Computed values

Q: What does PET-OMat-S (machine-learned potential) give for Ta2W3Co4 (P-3m1)?
A: The volume is 14.4 Å³ per atom.

Task: estimate the PBEsol result for GaAl3P2As2 (Amm2).
Answer: volume 21.6 Å³ per atom

Task: estimate the PET-OMat-S (machine-learned potential) result for TiCoNi2Ge2 (P4mm).
Answer: volume 13.4 Å³ per atom

Q: What does r²SCAN give for BaEuAg2Cu2Ge4 (C222) (-1% axial strain in the [001] direction)?
A: The volume is 20.4 Å³ per atom.